Within MS-B86bl, Mn3Si (trimanganese silicide) [Pm-3n, #223] (remark: doubtful) is found to have a ΔHf of -0.13 eV/atom. Measurements on Mn3Si (Fm-3m) find a formation enthalpy of -114 kJ/mol, or -0.295 eV/atom (298 K). Within HSE, LiAgSn2Te2F2 [P-4m2, #115] is found to have a cell volume per atom of 21.6 A^3/atom. Ag2HgSiSe3Te [Cm, #8] (-0.75% biaxial strain in the (010) plane) was studied in PET-OMat-S (machine-learned potential), where its cell volume per atom equals 27.9 A^3/atom. Within r²SCAN, YSc2In3N6 [Cm, #8] (remark: doubtful: it includes the strain energy of another functional's geometry) is found to have a ΔHf of -1.01 eV/atom. Pd2F5 [C2/c, #15] was studied in BEEF-vdW (remark: doubtful: it includes the strain energy of another functional's geometry), where its ΔHf equals -1.24 eV/atom. Within rev-vdW-DF2, VTe2 (vanadium ditelluride) [P6_3mc, #186] (remark: doubtful) is found to have a net magnetic moment μ of 0.26 μ_B/atom. Within rev-vdW-DF2, Pd6S [R-3m] is found to have a near-Fermi-level density of states (DOS, window half-width ≈ 0.2 eV) of 0.864 states/eV per atom. InTi4NiSe8 [F-43m, #216] (on the lattice of InCr4NiSe8) was studied in r²SCAN (remark: doubtful), where its near-Fermi-level density of states (DOS, window half-width ≈ 0.4 eV) equals 0.515 states/eV per atom, its spin polarization around the Fermi energy equals 79.07 % and its largest atomic spin magnetic moment equals 0.734 Bohr magnetons. Ta2MoCo9 [R3m, #160] was studied in MACE-MPA-0 (machine-learned potential), where its bulk modulus equals 232 GPa. Within GGA-PBEsol, Ba2IrO6 [Fm-3m] (+4.5% biaxial strain in the (110) plane, other dimensions held) is found to have a near-Fermi-level density of states (DOS, window half-width ≈ 0.2 eV) of 0.654 states/eV per atom, a strain energy of 23.59 meV/atom and an average of the two in-plane principal stresses (tension taken as positive) of 5.032 GPa. Within r²SCAN, Nb2AlW12 [I4/m, #87] (+3% shear strain between [110] and [001]) is found to have a mean distance to the closest neighbouring atom of 2.703 Å, a minimum first-shell coordination distance d_min of Nb of 2.725 Å and a first-shell Nb bond distance (max.) of 3.235 Å. Ta2V3Rh [R-3m, #166] was studied in BLYP (remark: without LO-TO splitting), where its highest-frequency Γ mode without LO–TO splitting equals 360 cm-1. Within GGA-PBEsol, MnBi2FeO6 [R-3, #148] is found to have a calculated E_gap of 0.00 eV. NbV2Se4Te2 [P3m1, #156] (spins ferromagnetic) was studied in DFT-LDA (remark: doubtful: it includes the strain energy of another functional's geometry), where its ΔHf equals -0.57 eV/atom. Within BEEF-vdW, TaCoIr [Cmcm, #63] (on the lattice of TaCoNi) is found to have a near-Fermi-level density of states (DOS, window half-width ≈ 0.2 eV) of 0.793 states/eV per atom. Within PBEsol+D3(BJ), Hg3SeTe2 [I-4m2, #119] is found to have a cell volume per atom of 31.5 A^3/atom. Ga5N2P2As [Imm2, #44] (+1% uniaxial strain along [010]) was studied in GGA-PBEsol, where its strain energy equals 0.830 meV/atom and its uniaxial stress σ (positive in tension) equals 1.564 GPa. Hf3TiFe2 [Amm2, #38] was studied in BLYP (remark: doubtful: it includes the strain energy of another functional's geometry), where its ΔHf equals -0.09 eV/atom. Within GGA-PBEsol, Sc3BiN [Pm-3m, #221] is found to have a Poisson's ratio (Hill) of 0.290, a polycrystalline longitudinal sound velocity of 5.153 km/s, a polycrystalline transverse sound velocity of 2.801 km/s and a Debye temperature from elastic constants of 357.6 K. Within GGA-PBEsol, Al2B6N5P3 [P3m1, #156] (-2% uniaxial strain along [1-100]) is found to have a cell volume per atom of 9.1 A^3/atom. BaGeV2O8 [P-3m1, #164] was studied in r²SCAN (remark: doubtful), where its CBM effective mass equals 2.27 m_e. Within TASK, La3O8 [P-62m, #189] is found to have a near-Fermi-level density of states (DOS, window half-width ≈ 0.4 eV) of 1.276 states/eV per atom. Mo2PtNiSi2 [F-43m, #216] was studied in r²SCAN, where its net magnetic moment μ equals 0.42 μ_B/atom. ZnCu2Al2Se6 [P1, #1] was studied in DFT-LDA, where its near-Fermi-level density of states (DOS, window half-width ≈ 0.4 eV) equals 0.466 states/eV per atom.